[optB88-vdW] orthorhombic MoWTi2S8 (space group Imm2), neutral sulfur monovacancy (V_S) (site 1 of 4), 24-atom supercell, referenced to the pure elements (remark: doubtful: it includes the strain energy of another functional's geometry): defect formation enthalpy ΔHf = 3.63 eV
[optB88-vdW] monoclinic ZnCd3S2Te2 (space group Pm), neutral zinc monovacancy (V_Zn), 32-atom supercell, referenced to the pure elements (remark: doubtful: it includes the strain energy of another functional's geometry): defect formation enthalpy ΔHf = 2.14 eV
[DFT (PBEsol)] HfTiW14 (space group Cmmm), neutral Hf-on-W antisite (site 1 of 6), 32-atom cell, from the pure elements: defect formation enthalpy ΔHf = 0.39 eV
[DFT (r2SCAN)] rhombohedral Ti2Hf3C2N3 (space group R-3m), neutral hafnium monovacancy (V_Hf) (next to 6 N), 40-atom supercell, referenced to the pure elements: defect formation enthalpy ΔHf = 2.26 eV
[rVV10] TiClI2 (space group Ama2), neutral Cl vacancy, 32-atom cell, from the pure elements (remark: doubtful): defect formation enthalpy ΔHf = 3.21 eV
[r²SCAN+D3(BJ)] triclinic In6NP2As3 (space group P1), neutral indium monovacancy (V_In) (site 2 of 6), 24-atom supercell, referenced to the pure elements: defect formation enthalpy ΔHf = 4.08 eV
[DFT (r2SCAN)] rhombohedral Ga7P6As (space group R3), neutral gallium monovacancy (V_Ga) (site 1 of 3), 28-atom supercell, referenced to the pure elements: defect formation enthalpy ΔHf = 4.78 eV
[DFT (r2SCAN)] cubic Cu4PdNb (space group F-43m), neutral copper-on-palladium antisite (Cu_Pd), 24-atom supercell, referenced to the pure elements: defect formation enthalpy ΔHf = 1.20 eV
[hybrid DFT (HSE06)] tetragonal Ga4Zn3AuY2 (space group P-4m2), neutral gallium monovacancy (V_Ga) (site 3 of 3), 30-atom supercell, referenced to the pure elements (remark: doubtful: it includes the strain energy of another functional's geometry): defect formation enthalpy ΔHf = 0.90 eV
[PET-OMAD-S (machine-learned potential)] tetragonal SnAlTi2 (space group P4/mmm), neutral aluminum-on-tin antisite (Al_Sn), 32-atom supercell, referenced to the pure elements: defect formation enthalpy ΔHf = -0.17 eV
[PBEsol+D3] rhombohedral CaI2 (calcium diiodide) (space group R-3m), neutral iodine monovacancy (V_I), supercell of 36 atoms, under iodine-rich conditions (remark: doubtful: it includes the strain energy of another functional's geometry): defect formation enthalpy ΔHf = 4.84 eV
[PET-OMAD-S (machine-learned potential)] monoclinic Ta2Hf2Se7Te (space group Pm), neutral selenium monovacancy (V_Se) (site 3 of 7), 24-atom supercell, referenced to the pure elements (remark: doubtful: it includes the strain energy of another functional's geometry): defect formation enthalpy ΔHf = 2.41 eV